Formula  Case  Method  Remark  Result
α-cristobalite SiO2(101) with 4.9 single silanols per nm²  band of the O-H stretch of weakly hydrogen-bonded OH bonded to Si (one mode per cell) at the reacting site after the step O-SiMe3* + GaMe3 → O-GaMe2* + SiMe4 (earlier: SiMe3(NMe2) binds at O-H and loses NMe2 as HNMe2), 1.6 nm² cell  DFT (PBEsol)  not checked against measurements; the product may have lower forms  infrared intensity I⊥ (per cell, field perpendicular to the surface plane) 9.5 km/mol
Si(100)-(2×1) with the dangling bond of each dimer atom saturated by H  band of the twist of CH2 bonded to C and N (mixed with the rock of CH3 bonded to C; wag of CH2 bonded to C and N; 6 modes per cell) at the reacting site after the step Si-H* + Hf(NEt2)4 → Si-Hf(NEt2)3* + HNEt2, A_cell = 1.2 nm²  DFT (PBEsol)  not checked against measurements; the product may have lower forms; rough, from few k-points  IIR per cell (in-plane, x + y) 51 km/mol